Compound	Space group	Functional	Exfoliation energy excluding the vdW contribution [meV/Å²]
Bi1 Cs7 Te1	Amm2	r²SCAN+rVV10	10.6